Calculated properties

InSb4Te7 (P-3m1, trigonal), neutral interstitial boron, 36-atom cell, from the pure elements by r2SCAN+D3(BJ) → formation enthalpy 2.17 eV
FeBi2HfO6 (P21/c, monoclinic) by PBEsol → cell volume per atom 12.9 Å^3/atom
Ti5Ta3C4 (R3m, rhombohedral), hafnium-for-titanium substitution (site 1 of 3), 1 in 20 by r2SCAN → substitution energy 0.19 eV
TaVPd2 (P4mm, tetragonal) by PBEsol → D(E) averaged from about 0.4 eV below to about 0.4 eV above EF 0.854 states/eV per atom, near-EF spin polarization 3.57 %, highest spin magnetic moment among all atomic sites 0.101 μ_B, mixing energy relative to TaPd and VPd in the P4/nmm structure 12.00 meV per atom
FeCoNiAl (F-43m, cubic), iridium-for-cobalt substitution, 1 in 8 by PET-OMat-S (machine-learned potential) → substitution energy -0.27 eV
Zr4AuGa (P4/mcc, tetragonal), neutral gold self-interstitial, 24-atom cell, from the pure elements by r2SCAN → formation enthalpy 1.92 eV
Ti6PtNiSi8 (Pm), neutral Ni-on-Si antisite (site 7 of 8), 32-atom cell by OFR2 → D(E) averaged from about 0.4 eV below to about 0.4 eV above EF 0.606 states/eV per atom
Ba2Ti5O9 (P4/mmm, tetragonal), neutral interstitial hydrogen, 32-atom cell, from the pure elements by SevenNet-0 (machine-learned potential) → formation enthalpy 0.03 eV
CsNa5Bi2(11-20) (P3m1, trigonal), 10.9 Å film by HSE06 → VBM depth below vacuum 3.24 eV
MgRh2Pt (P4/mmm), neutral Pt vacancy, 32-atom cell by HSE06 → D(E) averaged from about 0.4 eV below to about 0.4 eV above EF 0.557 states/eV per atom
TiPd2 (I4/mmm), Lu substituting for Pd, 1 in 18 by PBEsol → D(E) averaged from about 0.4 eV below to about 0.4 eV above EF 0.606 states/eV per atom
V2Al3(001) (P4132, cubic), 8.3 Å film by r2SCAN → specific surface energy 1.81 J/m2
Sc6FeCoAg4 (Amm2) by SevenNet-0 (machine-learned potential) → Voigt–Reuss–Hill shear modulus 15.24 GPa, Young's modulus (Voigt–Reuss–Hill average) 42.76 GPa, frequency of the highest optical mode at Γ in the computed cell 230.8 1/cm, mixing energy relative to Sc3CoAg2 and Sc3FeAg2 in the Cmmm structure 0.062 meV per atom, Poisson's ratio (Hill) 0.403, speed of sound (longitudinal, polycrystalline) 3.933 km s⁻¹
MnIrCoAl (F-43m, cubic) by HSE06 (remark: doubtful: it includes the strain energy of another functional's geometry) → formation energy per atom -0.58 eV/atom
AlBP2 (Pmn21, orthorhombic), gallium-for-aluminum substitution, 1 in 8 by r2SCAN → substitution energy 0.34 eV
LaZn3N3 (P63/mmc, hexagonal), gallium-for-zinc substitution (4-fold site), 1 in 18 by mBEEF (remark: doubtful: it includes the strain energy of another functional's geometry) → substitution energy 0.41 eV